Calculated properties

| Compound | Symmetry | Functional | Index of refraction n for 589 nm light |
|---|---|---|---|
| MnMg2N2 | #12 | r2SCAN shifted to the HSE06 gap | 2.54 |